{"formula": "interstitial W atom in hydrogenated amorphous silicon containing 10 at.% hydrogen", "case": "averaged over the lowest-energy site in each cell", "xc": "PBEsol on r2SCAN geometries", "remark": "not checked against measurements; a learned potential made the glass; this method may prefer other sites; charge or spin leaves the guest in some cells", "(+1/0) CTL above the VBM [eV]": 0.21}
{"formula": "ordered Hf₀.₅Zr₀.₅O₂", "sg": "Cmmm", "case": "Pd_Zr center", "xc": "r2SCAN with HSE06 band edges", "remark": "less sure for a partly filled d or f shell; a charge may not be stable; the host's gap may be too narrow", "(0/−1) CTL above the VBM [eV]": 2.41, "(0/−1) CTL below the CBM [eV]": 2.89, "(−1/−2) CTL above the VBM [eV]": 2.62, "(−1/−2) CTL below the CBM [eV]": 2.68, "(−2/−3) CTL above the VBM [eV]": 4.17, "(−2/−3) CTL below the CBM [eV]": 1.12}
{"formula": "4H-SiC", "case": "(P_C–Cᵢ) defect complex, C_h site, net magnetic moment 0 μB at q = +3 and 1 μB at q = +2, not the lowest-energy form but a metastable one at q = +2", "xc": "hybrid DFT (HSE06)", "remark": "it has rearranged away from the named sites; the pair isn't bound at some charges", "(+3/+2) CTL above the VBM [eV]": 1.71, "(+3/+2) CTL below the CBM [eV]": 1.43}
{"formula": "ordered Ga₀.₂₅Al₀.₇₅P", "sg": "P-43m", "case": "As_Al center, alloy with ordered site occupancies", "xc": "G0W0@r2SCAN + r2SCAN relaxation energies", "remark": "not converged with the cell's size; not checked against measurements", "(+2/+1) CTL above the VBM [eV]": 1.09, "(+1/0) CTL above the VBM [eV]": 1.55}
{"formula": "baddeleyite-type HfO₂", "case": "(Ta_Hf–Hᵢ) defect complex, most stable geometry for each charge state", "xc": "DFT (r2SCAN)", "remark": "the pair may not be bound; not checked against measurements", "(+2/0) CTL above the VBM [eV]": 2.85, "pressure coefficient of ε(+2/0) − EV [meV/GPa]": 6, "d(EC − ET)/dp, +2/0 level [meV/GPa]": -1}
{"formula": "ordered Ga₀.₅Al₀.₅Sb", "sg": "P-4m2", "case": "Cu_Al center, alloy with ordered site occupancies", "xc": "hybrid DFT (HSE06)", "remark": "spin-orbit coupling matters here, and is left out; may be too deep; less sure for a partly filled d or f shell; this method missed its lab check", "(−1/−2) CTL above the VBM [eV]": 0.47, "(−1/−2) CTL below the CBM [eV]": 0.62}
{"formula": "rutile GeO2", "sg": "P42/mnm", "case": "Cr on Ge's site, in its lowest form at each charge", "xc": "hybrid DFT (HSE06)", "remark": "not checked against measurements", "(+1/0) CTL above the VBM [eV]": 0.21, "pressure coefficient of ε(+1/0) − EV [meV/GPa]": 2, "d(EC − ET)/dp, +1/0 level [meV/GPa]": 51}
{"formula": "bixbyite In₂O₃", "case": "(C_O–Hᵢ) defect complex, total magnetic moment 1 μB for q = 0 and 0 μB for q = -1", "xc": "DFT (r2SCAN)", "remark": "one charge is never the lowest (negative U); this method missed its lab check", "(0/−1) CTL above the VBM [eV]": 1.62, "(0/−1) CTL below the CBM [eV]": 0.05}
{"formula": "Si", "case": "(As_Si–Pt_Si) defect complex, most stable geometry for each charge state", "xc": "DFT (r2SCAN)", "remark": "the spin is unsure; one charge would lose its carrier to a band", "(0/−1) CTL above the VBM [eV]": 0.82, "pressure coefficient of ε(0/-1) − EV [meV/GPa]": 0, "d(EC − ET)/dp, 0/-1 level [meV/GPa]": -17}
{"formula": "Hf_N defect in a freestanding h-BN monolayer", "xc": "r2SCAN+rVV10", "remark": "the same atoms are lower as another defect; such values missed their lab check", "(+1/0) CTL above the VBM [eV]": 0.89, "CTL (+1/0) w.r.t. vacuum [eV]": -5.15, "(0/−1) CTL above the VBM [eV]": 3.46, "CTL (0/-1) w.r.t. vacuum [eV]": -2.58}
{"formula": "rutile SnO2", "sg": "P42/mnm", "case": "Os on Sn's site, in its lowest form at each charge", "xc": "hybrid DFT (HSE06)", "remark": "not checked against measurements", "(+2/+1) CTL above the VBM [eV]": 0.92, "pressure coefficient of ε(+2/+1) − EV [meV/GPa]": 4, "d(EC − ET)/dp, +2/+1 level [meV/GPa]": 52}
{"formula": "β-Si₃N₄", "case": "(Si_N–Hᵢ) defect complex, 3-coordinate N site, mean N–Si bond length 1.74 Å, spin-only moments 1 μB (charge -1) and 0 μB (charge -2), charge -2 in a higher-lying local minimum", "xc": "HISS", "remark": "one charge is never the lowest (negative U); the pair isn't bound at some charges; this method missed its lab check", "(−1/−2) CTL above the VBM [eV]": 5.19, "(−1/−2) CTL below the CBM [eV]": 1.44}
{"formula": "zinc-blende InSb", "sg": "F-43m", "case": "Ba on In's site", "xc": "r2SCAN+rVV10 with HSE06 band edges + a hydrogenic model with r2SCAN's band mass", "remark": "an unsure finite-size correction; not converged with the cell's size; spin-orbit coupling matters here, and is left out; this method missed its lab check", "(+1/0) CTL above the VBM [eV]": 0.36, "(+1/0) CTL below the CBM [eV]": 0.00}
{"formula": "ordered Mg₀.₅Zn₀.₅O", "sg": "Pmc2₁", "case": "Coᵢ center, alloy with ordered site occupancies", "xc": "hybrid DFT (HSE06)", "remark": "a lower state may be missing; less sure for a partly filled d or f shell; the host's gap may be too narrow; this method missed its lab check", "(+2/+1) CTL above the VBM [eV]": 2.84, "(+2/+1) CTL below the CBM [eV]": 1.03}
{"formula": "one Sr interstitial in phosphorus-doped silica glass with one P per eight Si", "case": "averaged over the lowest-energy site in each cell", "xc": "DFT (r2SCAN)", "remark": "not checked against measurements; the glass is a bond-switching model; a charge between them is left out, as it didn't stay on the guest", "(+2/0) CTL above the VBM [eV]": 3.31}
{"formula": "zircon-type ZrSiO₄", "case": "P_O center", "xc": "r2SCAN with HSE06 band edges", "remark": "an unsure finite-size correction; the host's gap may be too narrow; this method missed its lab check", "(+7/+5) CTL above the VBM [eV]": 1.56, "(+7/+5) CTL below the CBM [eV]": 4.89, "(+5/+3) CTL above the VBM [eV]": 2.56, "(+5/+3) CTL below the CBM [eV]": 3.89, "(+3/+1) CTL above the VBM [eV]": 2.81, "(+3/+1) CTL below the CBM [eV]": 3.64}
{"formula": "rhombohedral LaAlO₃", "case": "(N_O–N_O) defect complex, most stable geometry for each charge state", "xc": "DD-r2SCAN", "remark": "not checked against measurements", "(+4/+3) CTL above the VBM [eV]": 1.34}
{"formula": "ordered AlSb₀.₁₂₅As₀.₈₇₅", "sg": "F-43m", "case": "Pᵢ center, alloy with ordered site occupancies", "xc": "hybrid DFT (HSE06)", "remark": "a lower state may be missing; the guest may have taken a host atom's site; a charge may not be stable; this method missed its lab check", "(+3/+1) CTL above the VBM [eV]": 0.03, "(+3/+1) CTL below the CBM [eV]": 1.63}
{"formula": "alpha-Al₂O₃", "case": "(Ge_Al–Zr_Al) defect complex, most stable geometry for each charge state", "xc": "hybrid DFT (HSE06)", "remark": "not checked against measurements", "(−1/−2) CTL above the VBM [eV]": 6.89, "pressure coefficient of ε(-1/-2) − EV [meV/GPa]": 31, "d(EC − ET)/dp, -1/-2 level [meV/GPa]": 20}
{"formula": "outer-sublayer N site substituted by C in suspended monolayer WSi₂N₄", "xc": "rev-vdW-DF2", "remark": "a shallow level, mostly set by the cell's size; depends on the cell's size; such values missed their lab check", "(0/−1) CTL above the VBM [eV]": 0.39, "(0/−1) CTL below the CBM [eV]": 1.69, "CTL (0/-1) w.r.t. vacuum [eV]": -4.96}
{"formula": "monoclinic ZrO₂", "sg": "P2₁/c", "case": "S_O center, Wyckoff position 4e, coordinated by 3 Zr and 1 O at an average distance of 2.21 Å", "xc": "hybrid DFT (HSE06)", "remark": "an unsure finite-size correction; the host's gap may be too narrow", "(+6/+4) CTL above the VBM [eV]": 1.26}
{"formula": "interstitial Ti in Si-rich a-SiN:H (13 at.% H)", "case": "averaged over the lowest-energy site in each cell", "xc": "DFT (r2SCAN)", "remark": "not checked against measurements; the glass is a bond-switching model", "(+2/+1) CTL above the VBM [eV]": 0.38, "(+1/0) CTL above the VBM [eV]": 0.89}
{"formula": "GaAl7N8", "sg": "Cm", "case": "Ca on Al's site, an ordered alloy, on the 2a site with 4 N neighbours at a mean 1.90 Å", "xc": "DD-RSH-CAM", "remark": "a charge may not be stable; a lower state may be missing; this method missed its lab check", "(+2/+1) CTL above the VBM [eV]": 0.10, "(+2/+1) CTL below the CBM [eV]": 5.89}
{"formula": "Zn on the Sn site with a neighbouring S vacancy in a free-standing 1T-SnS₂ monolayer", "xc": "dielectric-dependent range-separated hybrid r2SCAN", "remark": "the same atoms are lower as another defect; an unsure charge correction; such values missed their lab check", "(+2/0) CTL above the VBM [eV]": 1.06, "(+2/0) CTL below the CBM [eV]": 2.53, "CTL (+2/0) w.r.t. vacuum [eV]": -6.97}
{"formula": "cubic BAs", "case": "Sc_B center, total magnetic moment 1 μB for q = +1 and 0 μB for q = 0", "xc": "DFT (r2SCAN)", "remark": "it has rearranged away from the named sites; one charge would lose its carrier to a band; this method missed its lab check", "(+1/0) CTL above the VBM [eV]": -0.06, "(+1/0) CTL below the CBM [eV]": 1.44}
{"formula": "ZnO", "case": "Mo_Zn center, total magnetic moment 1 μB for q = +3 and 2 μB for q = +2", "xc": "HISS", "remark": "this method missed its lab check", "(+3/+2) CTL above the VBM [eV]": 1.33, "(+3/+2) CTL below the CBM [eV]": 2.14}
{"formula": "GaN", "case": "(Mn_Ga–Liᵢ) defect complex, most stable geometry for each charge state", "xc": "DFT (r2SCAN)", "remark": "the pair may not be bound; not checked against measurements", "(+2/+1) CTL above the VBM [eV]": 0.40, "pressure coefficient of ε(+2/+1) − EV [meV/GPa]": 3, "d(EC − ET)/dp, +2/+1 level [meV/GPa]": 33}
{"formula": "additional rhodium atom in the amorphous Ge₂As₃Se₅ matrix", "case": "averaged over the lowest-energy site in each cell", "xc": "DD-PBE0 on r2SCAN geometries", "remark": "not checked against measurements; a learned potential made the glass; the guest binds to a flaw of the glass in some cells", "(+3/+1) CTL above the VBM [eV]": 0.17, "(+1/−1) CTL above the VBM [eV]": 0.91}
{"formula": "luzonite Ga3AlAs4", "sg": "P-43m", "case": "Zn on Ga's site, an ordered alloy", "xc": "DD-RSH-CAM + a hydrogenic model with r2SCAN's band mass", "remark": "this method missed its lab check", "(0/−1) CTL above the VBM [eV]": 0.04, "(0/−1) CTL below the CBM [eV]": 1.85}
{"formula": "Si₂CN₄", "sg": "Aea2", "case": "Sc_C center", "xc": "G0W0@r2SCAN + r2SCAN relaxation energies", "remark": "less sure for a partly filled d or f shell; an unsure finite-size correction; the host's gap may be too narrow; not converged with the cell's size; not checked against measurements", "(+3/+2) CTL above the VBM [eV]": 1.84}
{"formula": "an adatom of Al on free-standing monolayer SnO", "xc": "hybrid DFT (HSE06)", "remark": "the defect holds the carrier little better than the perfect sheet does; the same atoms are lower as another defect; an unsure charge correction; such values missed their lab check", "(−1/−2) CTL above the VBM [eV]": 4.27, "(−1/−2) CTL below the CBM [eV]": -0.28, "CTL (-1/-2) w.r.t. vacuum [eV]": -1.83}
{"formula": "GaP", "case": "Ag_Ga center, total magnetic moment 1 μB for q = -1 and 0 μB for q = -2", "xc": "hybrid DFT (HSE06)", "(−1/−2) CTL above the VBM [eV]": 0.84, "(−1/−2) CTL below the CBM [eV]": 1.42}